Computed values

## reaction ZrCl4(PH3)⁺(g) → ZrCl4⁺(g) + PH3(g)
ωB97M-V//ωB97X-D3(BJ) results
remark: not checked against measurements
D(0 K): 1.98 eV